Computed values

Ca2Pd3Al (space group R-3m); r2SCAN; abs. cross section per particle volume (small sphere in water, 400–700 nm) 27 μm²/μm³; abs. cross section per particle volume (small sphere in water, 700–1350 nm) 3.7 μm²/μm³